Simulation summary

Within transition-state theory on rev-vdW-DF2//r2SCAN+rVV10 (no better than guessing on published processes), the initial uptake of tetrakis(dimethylamido)hafnium after the inhibitor acetylacetone (enol) (100 Pa; a full layer wherever it stays) on bare molybdenum(110) versus amorphous HfO2, OH coverage 6.7 nm⁻² (precursor at 10 Pa) (remark: this method missed its lab check on sticking probabilities; first steps on ideal surfaces, not a film's selectivity; one patch of a glass that a learned potential made; the limits are for a further step that takes 1 s or no time; this approach missed its lab check on selectivity; uptake on HfO2 may be too low; uptake on Mo(110) may be too high) is found to have a lower limit of log_10[R_uptake(Mo(110))/R_uptake(HfO2)] at 150 °C of -11.7, a lower limit of log_10[R_uptake(Mo(110))/R_uptake(HfO2)] at 250 °C of -9.4, an orders of magnitude by which uptake on Mo(110) is faster than on HfO2 at 150 °C, upper limit of -5.5 and an orders of magnitude by which uptake on Mo(110) is faster than on HfO2 at 250 °C, upper limit of -1.7.